Calculated properties

Mg3BN3 in P4/mmm, -2.4% uniaxial strain along [110] by r²SCAN => E_strained − E_unstrained 3.236 meV per atom, axial stress under uniaxial loading (tensile positive) -4.068 GPa
MgHgSn2As3P in P1, biaxially strained by +2.25% in the (001) plane by r²SCAN => E_strained − E_unstrained 5.871 meV per atom, avg. in-plane stress (+ = tension) 1.495 GPa
Ca3AlN3 in P4/mmm, +2% uniaxial strain along [001], other dimensions held by PET-OMAD-S (machine-learned potential) => E_strained − E_unstrained 3.597 meV per atom, axial stress under uniaxial loading (tensile positive) 3.532 GPa
CaGaAlSe2S2 in P21, -0.8% biaxial strain in the (010) plane by LDA => E_strained − E_unstrained -0.225 meV per atom, avg. in-plane stress (+ = tension) -0.567 GPa
CaPd2AsP3 in Imm2, biaxially strained by +1.2% in the (001) plane by HSE06 => E_strained − E_unstrained 3.116 meV per atom, avg. in-plane stress (+ = tension) 2.174 GPa
zinc germanium phosphide (ZnGeP2) in P-4m2, biaxially strained by +3% in the (001) plane by LDA => E_strained − E_unstrained 13.92 meV per atom, avg. in-plane stress (+ = tension) 3.650 GPa
cubic boron nitride, biaxially strained by +1.6% in the (110) plane by PBEsol => E_strained − E_unstrained 9.157 meV per atom, avg. in-plane stress (+ = tension) 15.40 GPa
Ca2CdIBr5 in Cm, +2.4% uniaxial strain along [010] by PET-OMAD-S+D3(BJ) (machine-learned potential) => E_strained − E_unstrained 1.854 meV per atom, axial stress under uniaxial loading (tensile positive) 0.821 GPa
Zn2STe in P-4m2, +1.6% uniaxial strain along [001] by PBEsol => E_strained − E_unstrained 0.727 meV per atom, axial stress under uniaxial loading (tensile positive) 0.801 GPa
cesium beryllium phosphide CsBe4P3 in P4/mmm, uniaxially strained by +2% along [100], zero transverse strain by r²SCAN => E_strained − E_unstrained 3.205 meV per atom, axial stress under uniaxial loading (tensile positive) 2.936 GPa
gamma-gallium selenide in R3m, [1-100] axis strained uniaxially by -2% by LDA => E_strained − E_unstrained 2.843 meV per atom, axial stress under uniaxial loading (tensile positive) -1.877 GPa
Ga2Se2Te in I41md, [001] axis strained uniaxially by -3% by r²SCAN => E_strained − E_unstrained 3.489 meV per atom, axial stress under uniaxial loading (tensile positive) -1.288 GPa